Q: What does LDA give for the (110) MgNbCo2 surface in Fm-3m, #225 (6.3 Å slab) (remark: doubtful: it includes the strain energy of another functional's geometry)?
A: The specific surface energy is 2.2 J/m^2.

Q: What does rVV10 give for an ultrathin sheet of NbSn2S4Se2 in C2/m, #12 (number of layers: 2)?
A: The cleavage energy E_cl is 0.4 J/m^2.

Task: estimate the WC result for In substituting for Mg in Mg3Pd2AuGa3 in P-62m (1 in 9) (remark: doubtful: it includes the strain energy of another functional's geometry).
Answer: substitution energy E_sub 0.5 eV

Task: estimate the PBEsol result for the (11-20) surface of Y2NO in R-3m (10.2 Å film).
Answer: specific surface energy 2.1 J/m^2

Task: estimate the r2SCAN result for the (110) Hf2Pd3Ag surface in P4mm, #99 (7.3 Å slab).
Answer: electronic density of states near the Fermi level (within about 0.2 eV) 0.513 states/eV per atom

Task: estimate the PET-OMAD-S (machine-learned potential) result for Au4Cu2Li2Zn in C2/m.
Answer: average volume per atom 14 Å³ per atom

Q: What does r2SCAN give for Sb replacing Si (SbSi) (8-fold site) in Sc2Pt4AlSi3 in P-4m2, #115 (sublattice concentration 1/12)?
A: The unit-cell parameter a is 3.936 Å, the c is 10.72 Å, the average bond length at the dopant site (8 nearest neighbors) is 2.745 Å and the relative change in volume per atom is 1.462 %.

Task: estimate the r2SCAN result for Ta3Nb2Au in Cmmm, #65.
Answer: average distance from Ta to its 8 nearest neighbors 2.847 Å

Q: What does HSE06 give for a (100) slab of Co3Si (about 8 Å thick, with rhodium in place of the outermost cobalt) (remark: doubtful)?
A: The electron work function is 4.9 eV.

Task: estimate the r2SCAN result for Fe2Al in I4/mmm, #139.
Answer: unit-cell parameter a 3.022 Å, c 8.151 Å, D_calc 6.186 g/cm³, mean NN distance 2.499 Å and shortest nearest-neighbor distance 2.465 Å

Q: What does r2SCAN give for the (001) Ba3AuAg3 surface in C2/m, #12 (15.9 Å slab)?
A: The electron work function is 2.4 eV.

Task: estimate the HSE06 result for the (001) Ca2PtAs2 surface in C2/m, #12 (9.6 Å slab).
Answer: calculated E_gap 0.0 eV

Task: estimate the rVV10 result for Fe replacing Mn (FeMn) in Ge2MnSe4 in R-3m, #166 (sublattice concentration 1/4) (remark: doubtful).
Answer: electronic density of states near the Fermi level (within about 0.4 eV) 0.419 states/eV per atom, near-E_F spin polarization 12.95 %, total spin moment per cell 7.89 μ_B and maximum atom-resolved spin moment 3.209 μ_B

Q: What does PBEsol give for Ce replacing vanadium (Ce_V) in LaVO3 in Pnma, #62 (sublattice concentration 1/8) (remark: not the ground state)?
A: The maximum atom-resolved spin moment is 1.482 μ_B.

Q: What does r2SCAN give for Sr replacing K (SrK) in K2Pt in Fm-3m, #225 (sublattice concentration 1/16)?
A: The unit-cell parameter a is 7.543 Å, the average bond length at the dopant site (4 nearest neighbors) is 3.060 Å and the relative change in volume per atom is -0.171 %.

Q: What does rev-vdW-DF2 give for In3Ga3PSb5 in Pmm2?
A: The electronic density of states near the Fermi level (within about 0.4 eV) is 0.066 states/eV per atom.

Task: estimate the r2SCAN result for a neutral Te vacancy (site 1 of 4) in Cd3ZnTe4 in Pmc21 (32-atom cell).
Answer: mean radial displacement of the defect's first coordination shell (positive outward) -0.321 Å and max. displacement of host atoms 0.900 Å

Q: What does r2SCAN give for the (001) surface of Sc5SnBi4 in I4/m (8.9 Å film)?
A: The specific surface energy is 0.6 J/m^2.

Q: What does r²SCAN+D3(BJ) give for a sheet of Ga2SeS in P-3m1 (1 layer) (remark: doubtful)?
A: The ionisation energy is 6.2 eV.

Task: estimate the HSE06 result for Ir4Sb3AsS4 in R3, #146.
Answer: alloy formation enthalpy from the P213 parent compounds IrSbS and IrAsS 24.81 meV atom⁻¹

Q: What does r2SCAN give for Sn replacing Ni (SnNi) (site 1 of 2) in BaNi4O8 in R-3m, #166 (sublattice concentration 1/8)?
A: The total spin moment per cell is 3.999 μ_B and the maximum atom-resolved spin moment is 0.850 μ_B.

Q: What does PBEsol give for the neutral Ir vacancy (VIr) in FeIr4Al3 in P4/mmm, #123 (32 atoms per supercell, pure elements as reference)?
A: The defect formation energy is 1.1 eV.

Task: estimate the PBEsol result for the (001) surface of GeSiO4 in P21/c (7.0 Å film).
Answer: electron affinity 4.4 eV

Task: estimate the r²SCAN+rVV10 result for S substituting for O (2-fold site) in ZnP2O4H4 in Pmma (1 in 16) (remark: doubtful: the cell isn't fully relaxed).
Answer: substitution energy E_sub 3.0 eV